Compound  System  Theory  Remark  ⁶⁷Zn quadrupole coupling constant (C_Q) [MHz]
low-density a-InGaZnO4 (ρ = 5.53 g/cm³)  Zn atom (bonded to 4 O; to 5 O without the defect; 3.98 Å from the defect) at an O vacancy holding one H (charge +1; as H on metal; the missing O was bonded to 1 Ga and 2 Zn; nearest metals Ga at 1.7 Å, Zn at 1.8 Å, Zn at 2.4 Å, Zn at 3.3 Å and Zn at 3.4 Å)  LAK on r2SCAN geometries  such values missed their lab check; a learned potential made the glass; the sign means little, as η is near 1  22.5